First-principles data

Crystal; System; Functional; Remark; Lower limit on log10 of the uptake rate on H-terminated Si normalized to that on SiO₂ at 250 °C; Lower limit on log10 of the uptake rate on H-terminated Si normalized to that on SiO₂ at 400 °C; Lower limit on log10 of the uptake rate on H-terminated Si normalized to that on SiO₂ at 550 °C; Upper limit of log10 selectivity (ratio of uptake rates) for H-terminated Si over SiO₂ at 250 °C; Upper limit of log10 selectivity (ratio of uptake rates) for H-terminated Si over SiO₂ at 400 °C; Upper limit of log10 selectivity (ratio of uptake rates) for H-terminated Si over SiO₂ at 550 °C
Si(100)-(2×1) with H-Si-Si-H dimers versus OH-terminated amorphous SiO₂ (4.1 groups/nm²); initial uptake of MoOF4 with no inhibitor, precursor gas at 10 Pa; transition-state theory on optB88-vdW//r2SCAN+rVV10 (no better than guessing on published processes); "r2SCAN+rVV10 missed its lab check on sticking probabilities; first steps on ideal surfaces, not a film's selectivity; one patch of a glass that a learned potential made; the limits are for a further step that takes 1 s or no time; the slab has a lower form; this approach missed its lab check on selectivity; uptake on H-terminated Si is rough"; -11.0; -10.1; -10.4; -7.0; -5.5; -4.3